DFT results

According to r²SCAN, a neutral manganese interstitial in ilmenite-type CoMnO$_3$ (40 atoms/cell) has a max. displacement of host atoms of 0.245 angstrom.
At the r²SCAN level, neutral carbon in an interstitial position in hexagonal Ba$_2$PtCuSb$_2$ (space group P-6m2) (24 atoms/cell) shows a max. displacement of host atoms of 0.871 angstrom.
At the r²SCAN level, a neutral Pt interstitial in Mg2Pt6B (space group P4/mmm) (36-atom cell) shows a max. displacement of host atoms of 0.531 angstrom.
According to PBEsol, a neutral selenium interstitial in tetragonal AgHg$_2$InSe$_4$ (space group I-42m) (32 atoms/cell) has a max. displacement of host atoms of 1.099 angstrom.
At the r²SCAN level, the neutral silver vacancy (site 6 of 8) in trigonal Ag$_8$CuIn$_3$ (space group P3m1) (48 atoms/cell) (remark: doubtful: the cells may differ in a second way, such as a distortion that only some of them made, so their differences needn't come from the stated change) shows a max. displacement of host atoms of 0.597 angstrom.
According to r²SCAN, a neutral potassium interstitial in tetragonal KAgC$_2$ (space group P4/mmm) (32 atoms/cell) has a max. displacement of host atoms of 1.492 angstrom.
At the r²SCAN level, the neutral oxygen vacancy (6-fold site) in tetragonal Ba$_2$PbRuO$_6$ (space group I4/m) (30 atoms/cell) shows a max. displacement of host atoms of 0.427 angstrom.
According to r²SCAN, the neutral calcium vacancy in hexagonal SrCaNi$_4$Sn$_2$ (space group P-6m2) (32 atoms/cell) has a max. displacement of host atoms of 0.134 angstrom.
According to r²SCAN, a neutral yttrium interstitial in monoclinic Y$_3$Zn$_{11}$ (space group C2/m) (28 atoms/cell) has a max. displacement of host atoms of 0.697 angstrom.
At the r²SCAN level, a neutral Pt vacancy (11-fold site) in Pt5SiBi (space group P4/mmm) (28-atom cell) shows a max. displacement of host atoms of 0.298 angstrom.
At the r²SCAN level, the neutral cobalt vacancy in orthorhombic LuCoH$_3$ (space group Cmcm) (30 atoms/cell) shows a max. displacement of host atoms of 0.212 angstrom.
At the r²SCAN level, a neutral oxygen interstitial in cubic Sr$_3$Ta$_4$O$_{12}$ (space group Im-3) (38 atoms/cell) shows a max. displacement of host atoms of 0.888 angstrom.
According to r²SCAN, a neutral chlorine interstitial in trigonal CsPbBiCl$_6$ (space group P312) (27 atoms/cell) has a max. displacement of host atoms of 1.254 angstrom.
At the HSE06 level, a neutral selenium interstitial in monoclinic SrYAgSe$_3$ (space group C2/m) (36 atoms/cell) shows a max. displacement of host atoms of 1.154 angstrom.
According to r²SCAN+D3(BJ), a neutral tantalum interstitial in monoclinic HfTa$_2$SnSe$_8$ (space group P2/m) (36 atoms/cell) has a max. displacement of host atoms of 3.307 angstrom.
At the r²SCAN level, a neutral Si interstitial in Sn3Ge3Si (space group Imm2) (28-atom cell) shows a max. displacement of host atoms of 2.099 angstrom.